Simulation summary

formula	space group	system	method	remark	result
Si(100)-(2×1):H with one H on each dimer atom	-	etch step H2O2(g) → H2O (near the surface, with no covalent bond to it) + O (on its neighbour Si), with the surface's Si-Si parted (the first reaction of H2O2 near the C-Si dimer bond of (*Si)2(*SiH)CH; C in place of the reacting Si atom), 1.18 nm² cell	transition-state theory on RPBE//r2SCAN+rVV10	r2SCAN+rVV10 missed its lab check on barriers; another bond may react more easily	log10 of the rate of crossing the barrier in s⁻¹ (from the gas at 1 Torr, per free site, 25 °C) -9.4; log10 of the rate of crossing the barrier in s⁻¹ (from the gas at 1 Torr, per free site, 250 °C) -4.4; log10 of the rate of crossing the barrier in s⁻¹ (from the gas at 1 Torr, per free site, 600 °C) -1.5
an O vacancy near the interface of amorphous Al2O3 on amorphous In3GaZn2O8	-	1.4 Å into the amorphous Al2O3 from interface 2, at a site bonded to 3 Al, Fermi level at the VBM of amorphous In3GaZn2O8, against O2 molecules	r2SCAN	one site in one model; includes a wider rearrangement of the stack; not checked against measurements	formation energy (charge 0) 6.30 eV
the reaction SiHF3* → SiF3* + H* on Ni/Si-terminated NiSi(010) (axes b < a < c)	-	-	RPBE//rev-vdW-DF2	-	energy of the transition state relative to the gas-phase reactant 0.19 eV
clean Ru(0001)	-	reaction HfCl4 → HfCl3* + Cl* at a full inhibitor layer of methanesulfonic acid (bound by MeSO3H → CH3SO3* + ½ H2; 5.7 per nm²), less one molecule per cell,, 1.57 nm² cell	rev-vdW-DF2//r2SCAN+rVV10	not checked against measurements; a product has no bond to the surface, and might desorb; includes a rearrangement of the surface; the inhibitors move aside, over an unknown barrier	reaction energy (from the separated reactants to the adsorbed products) -1.25 eV
gaseous VCl3(SH)	-	-	ωB97M-V//PBE0-D3(BJ)	-	ground-state spin multiplicity 2
orthorhombic zirconium digermanide	Cmcm, orthorhombic	r2SCAN structure, axes c < a < b	LAK + Boltzmann transport with a constant mean free path	the same calculation in r2SCAN missed its lab check; so anisotropic that a polycrystal's value can lie far from the mean	apparent carrier density from the size of the mean Hall coefficient at 295 K 0.273 ×10²² cm⁻³; Hall mobility at 295 K per nm of mean free path 9.28 cm²/(V s)
gas-phase ligand exchange SiH2Cl2 + Al(N(CH3)2)3 → SiHCl2N(CH3)2 + AlH(N(CH3)2)2	-	-	PW6B95-D3(BJ)//ωB97X-D3(BJ)	not checked against measurements; a lower saddle may exist	transition-state enthalpy at 298 K (relative to the separated reactants, singlet path, step 2 of 2) -20.9 kJ/mol
the gas-phase protolysis Pt(MeCp)(CH3)3 + CH3OH → Pt(CH3O)(MeCp)(CH3)2 + CH4	-	-	transition-state theory with Eckart tunneling on r2SCAN-D4//ωB97X-D3(BJ)	the same calculation in ωB97M-V missed its lab check on rates	log10 of the rate constant in cm³ molecule⁻¹ s⁻¹ (100 °C, high-pressure limit) -34.9; log10 of the rate constant in cm³ molecule⁻¹ s⁻¹ (200 °C, high-pressure limit) -30.7; log10 of the rate constant in cm³ molecule⁻¹ s⁻¹ (300 °C, high-pressure limit) -28.0; log10 of the rate constant in cm³ molecule⁻¹ s⁻¹ (400 °C, high-pressure limit) -26.0
N_O defect in a-In-Zn-O (In/Zn = 1/2)	-	at an O site originally bonded to Zn at 1.95 Å, Zn at 2.03 Å, In at 2.12 Å, In at 2.51 Å	HISS	a learned potential made the glass; not checked against measurements, and a related check on crystals missed; a single hole may be bound too weakly; one site in one model	transition level below conduction band (0/-1) 0.59 eV; transition level above valence band (0/-1) 2.53 eV
amorphous SiO₂ surface bearing 4.1 OH groups per nm²	-	bis(ethylcyclopentadienyl)ruthenium adsorbed on a full inhibitor layer of 1,3-diisopropylimidazol-2-ylidene (bound by IiPr + H* → C9H17N2*; 0.7 per nm²), 1.45 nm² cell	ωB97M-V//r2SCAN+rVV10	not checked against measurements; one patch of a glass that a learned potential made; the slab has a lower form	molecular adsorption energy (negative if bound) -0.98 eV
amorphous Ga-Zn oxide (Ga:Zn = 2:1)	-	Ga atom (neighbours O at 1.82, 1.84, 1.84 and 1.86 Å; nearest metal Zn at 3.19 Å; 4.67 Å from the defect) at an O vacancy (charge +1; the missing O was bonded to 2 Ga and 1 Zn; nearest metals Ga at 1.9 Å, Zn at 2.0 Å, Ga at 2.2 Å, Ga at 3.2 Å and Ga at 3.5 Å)	HSE06 on r2SCAN geometries	not checked against measurements; a learned potential made the glass; this method's Ga and In couplings were 30 to 70% too small in two measured radicals; the isotropic part lacks core polarization; this form is never the stable one in HSE06	isotropic ⁶⁹Ga hyperfine coupling 35.6 MHz; principal ⁶⁹Ga hyperfine value (smallest in size) 33.3 MHz; principal ⁶⁹Ga hyperfine value (middle in size) 33.9 MHz; principal ⁶⁹Ga hyperfine value (largest in size) 39.4 MHz
polar orthorhombic (Pca21) ZrO2 with Sr on 3.12% of the cation sites and compensating vacancies on 1.56% of the O sites	-	clamped to the polar phase's (001) plane at 0% biaxial strain, in its own lowest orientation, one quasi-random Zr31SrO63 cell	HSE06 on r2SCAN+rVV10 geometries	not checked against measurements	energy relative to the polar Pca21 film 0.0 meV per formula unit